Simulation summary

r2SCAN run on Ba2YTaO6 (space group Fm-3m) finished: volumetric mass density = 7.03 g cm⁻³, energy relative to competing phases = -84 meV per atom, E_coh per atom = 6.80 eV per atom
r2SCAN run on Nb₂Cr₂C₃ (space group C2/m) finished: maximum magnetic moment on an individual atom = 1.04 Bohr magnetons, Js = 0.00 T, modulus of the electron spin polarization P(EF) = 0.00 %, energy gain of the FM state over the most stable alternative spin configuration = -41 meV per magnetic atom
r2SCAN+DMFT at 600 K with a fixed double counting, paramagnetic, with an assumed rate for phonons run on D03 Fe₃Ge finished: DMFT resistivity at 600 K = 176 micro-ohm cm, thermoelectric power calculated within DMFT at 600 K = -15.9 uV/K
r2SCANh run on Cu₂MgSiSe₂S₂ (space group C2) finished: average volume per atom = 20.2 Å³ per atom